{"compound": "CuCoSe2Br4", "space_group": "Fdd2, orthorhombic", "method": "HSE06 hybrid DFT", "calculated energy band gap [eV]": 0.81}
{"compound": "CdAs2", "space_group": "Pna21, orthorhombic", "method": "DD-r2SCANH with spin-orbit coupling", "minimum direct energy gap less the fundamental gap with the dielectric-dependent hybrid DD-r²SCANH [eV]": 0.01}
{"compound": "Ti4MoAl4", "space_group": "P2/m, monoclinic", "method": "r2SCAN meta-GGA", "volume per atom [Å3/atom]": 15.9}
{"compound": "V3F10", "space_group": "C2/m, monoclinic", "method": "r2SCAN+U", "maximum magnetic moment on an individual atom [μ_B]": 1.54, "magnetization [T]": 0.33, "ferromagnetic stabilization energy relative to the lowest competing magnetic order [meV per magnetic atom]": 1}
{"compound": "Sr2CuTaO6", "space_group": "Fm-3m, cubic", "method": "GGA-PBE", "ΔEf [eV atom⁻¹]": -2.34}
{"compound": "Li5Fe3O8", "space_group": "C2, monoclinic", "method": "r2SCAN+U", "maximum magnetic moment on an individual atom [μ_B]": 3.95, "magnetization [T]": 0.25, "ferromagnetic stabilization energy relative to the lowest competing magnetic order [meV per magnetic atom]": -22}
{"compound": "VRu4Be3", "space_group": "Im-3m, cubic", "method": "r2SCAN meta-GGA", "total magnetic moment per atom [μB per atom]": 0.00}
{"compound": "Tl2CdSnTe4", "space_group": "I-42m, tetragonal", "method": "HSE06 hybrid DFT", "calculated minimum direct band gap [eV]": 0.93}
{"compound": "MnAuF6", "space_group": "I4/mmm, tetragonal", "method": "r2SCAN+U", "ΔEf [eV atom⁻¹]": -1.90}
{"compound": "TlAuS2", "space_group": "Cmcm", "system": "no spin", "method": "r2SCAN+rVV10", "volume per atom [Å3/atom]": 28.1}
{"compound": "MnFeO2", "space_group": "Pmc21, orthorhombic", "method": "r2SCAN+U", "mass per unit volume [g cm⁻³]": 4.62, "E_hull (compound itself excluded from the hull) [meV atom⁻¹]": 57}
{"compound": "Li8Pb2Bi", "space_group": "R-3m", "method": "r2SCAN meta-GGA", "mass per unit volume [g cm⁻³]": 5.40, "E_hull (compound itself excluded from the hull) [meV atom⁻¹]": 9, "cohesive energy of the solid [eV atom⁻¹]": 2.34, "DOS(EF) [per eV per atom]": 0.13}
{"compound": "Tl2GeTe2", "space_group": "R-3m", "method": "r2SCAN+rVV10", "total magnetic moment per atom [μB per atom]": 0.00}
{"compound": "CdFeO3", "space_group": "R3, rhombohedral", "method": "r2SCAN meta-GGA", "maximum magnetic moment on an individual atom [μ_B]": 3.75, "magnetization [T]": 0.21, "ferromagnetic stabilization energy relative to the lowest competing magnetic order [meV per magnetic atom]": -49}
{"compound": "Fe2RuIrAl", "space_group": "I4mm, tetragonal", "method": "r2SCAN meta-GGA", "calculated energy band gap [eV]": 0.00}
{"compound": "BaSrSnO4", "space_group": "I4mm", "method": "r2SCAN meta-GGA", "mass per unit volume [g cm⁻³]": 6.18, "E_hull (compound itself excluded from the hull) [meV atom⁻¹]": 15, "cohesive energy of the solid [eV atom⁻¹]": 5.25}